DFT results

HgCuAgGeTe$_4$ [I$\bar{4}$, No. 82] was studied in r2SCAN meta-GGA, where its formation energy equals -0.14 eV/atom.
Tb4FeGa12 [#229] was studied in r2SCAN meta-GGA, where its formation energy equals -0.57 eV/atom.
Within r2SCAN meta-GGA, CrBa$_3$N$_3$ [P6$_3$/m, No. 176] is found to have a formation energy of -0.94 eV/atom.
SrAg12 [I4/mmm] was studied in r2SCAN meta-GGA, where its formation energy equals -0.06 eV/atom.
Within r2SCAN meta-GGA, jacobsite (Fe$_2$MnO$_4$) is found to have a formation energy of -1.79 eV/atom. As measured, it has a formation enthalpy of -292.8 kcal/mol (spinel, 298 K, galvanic cell EMF).
Be$_3$Fe$_2$B [R$\bar{3}$m, No. 166] was studied in r2SCAN meta-GGA, where its formation energy equals -0.23 eV/atom.
Within r2SCAN meta-GGA, In$_5$P$_3$Te$_3$ [Pc, No. 7] is found to have a formation energy of -0.40 eV/atom.
Within r2SCAN meta-GGA, LaTcSi [P4/nmm] is found to have a formation energy of -0.63 eV/atom.
ZrAuIn [F-43m] was studied in r2SCAN meta-GGA, where its formation energy equals -0.61 eV/atom.
Within r2SCAN meta-GGA, HgNa$_3$F$_7$ [P1, No. 1] is found to have a formation energy of -2.05 eV/atom.
Within r2SCAN+rVV10, NaCl-type PaN is found to have a formation energy of -1.85 eV/atom.
Ag2Cd [C2/c] was studied in r2SCAN meta-GGA, where its formation energy equals -0.06 eV/atom.